[rev-vdW-DF2] BH on O-precovered Mo(110) (8.0 O/nm²), supercell area of 1.12 nm²: shortest bond from adsorbate B to surface Mo = 2.16 Å, B-H bond length within the adsorbate = 1.21 Å